First-principles data

Crystal  Space group  Case  Theory  Result
TiSiC2  P63mc  -4.5% uniaxial strain along [1-100]  PW91  m<sub>h</sub>* (harmonic average over directions) 0.466 mₑ
CdZn<sub>5</sub>S<sub>4</sub>Se<sub>2</sub>  P3m1  ε_[1-100] = +1.6%, uniaxial  GGA-PBE  m<sub>h</sub>* (harmonic average over directions) 0.340 mₑ; strain energy 1.173 meV atom⁻¹; uniaxial stress (tension positive) 1.168 GPa